First-principles data

1. Nb3WNi4Ge4 (space group Pm): WC (remark: doubtful: it includes the strain energy of another functional's geometry) energy of mixing ΔE_mix (reference states: NbNiGe and WNiGe, both in space group Pnma) -5.906 meV/atom